compound, system, method, remark, result
missing N atom near the interface of an Al2O3 film on GaN(0001), "0.9 Å into the GaN from interface 2 (N-face (000-1) GaN against Al2O3), site bonded to 1 Al + 3 Ga", HISS, one site in one model; a metastable level in HSE06; the same calculation in HSE06 missed its lab check, thermodynamic charge-state transition energy (+2/+1) from the valence band top of GaN 1.14 eV
interstitial H near the interface of pseudomorphic Al0.25Ga0.75N on GaN(0001), "2.5 Å into the Al0.25Ga0.75N from interface 1, the Ga face, (0001), of GaN against Al0.25Ga0.75N, bonded to 1 Ga + 1 N at charge +1, bonded to 1 Al + 2 Ga at charge -1", HSE06, one site in one model; one charge is only metastable; its depth differs with its charge; this method missed its lab check, thermodynamic charge-state transition energy (+1/0) from the valence band top of GaN 3.62 eV; distance below the GaN CBM of the Fermi level at which charge states +1 and 0 have equal formation energy -0.41 eV; thermodynamic charge-state transition energy (+1/0) from the valence band top of Al0.25Ga0.75N 3.81 eV; distance below the Al0.25Ga0.75N CBM of the Fermi level at which charge states +1 and 0 have equal formation energy -0.10 eV